r2SCAN+rVV10 run on Cu2ZnSiTeSe3 (Cm) finished: magnetic moment = 0.0 μB per atom